First-principles data

Within rev-vdW-DF2//r2SCAN+rVV10, an inhibitor layer of 1-hexene (bound by BuCHCH2 → C6H11* + ½ H2) on clean TiN(100) surface (1.78 nm² cell) (remark: r2SCAN+rVV10 missed its lab check on layers' densities and losses; its electronic state is in doubt; the full layer is unfavourable at 200 °C and 100 Pa; this layer may not form) is found to have a saturation coverage (until sites run out or further molecules gain over 0.5 eV less than the first) of 3.4 molecules per nm².